Formula  System  Functional  Remark  Result
Mo(C2H4)Cp2Cl adsorbed on Mo(110)  -  r2SCAN+rVV10//rev-vdW-DF2  the same calculation in rev-vdW-DF2 missed its lab check; some starts fell apart, so it may be short-lived  ΔE_form (ref. Mo(s), CH4(g), HCl(g), H2(g)) 7.98 eV
SiCl3 adsorbed on Ni-terminated δ-Ni2Si(100) (axes b < a < c)  -  RPBE//rev-vdW-DF2  the same calculation in rev-vdW-DF2 missed its lab check  ΔEf (vs. HCl(g), SiH4(g), H2(g)) -2.81 eV
N-doped amorphous In-Zn-O (one N_O, In:Zn = 1:2)  at an O site originally bonded to In at 2.11 Å, In at 2.13 Å, In at 2.26 Å, In at 2.32 Å, Fermi level at the conduction band minimum, against ½N2 and ½O2  DD-PBE0  a learned potential made the glass; not checked against measurements, and a related check on crystals missed; one site in one model; includes a lasting rearrangement of the glass  formation energy of the defect in the +1 charge state 5.28 eV
O-site N dopant in a-InGaZnO4 (3 K/ps quench)  at an O site originally bonded to Zn at 1.98 Å, In at 2.15 Å, In at 2.17 Å, In at 2.19 Å, Fermi level at the conduction band minimum, against ½N2 and ½O2  HSE  a learned potential made the glass; not checked against measurements, and a related check on crystals missed; one site in one model  formation energy of the defect in the +1 charge state 6.16 eV; formation energy of the defect in the -1 charge state 4.22 eV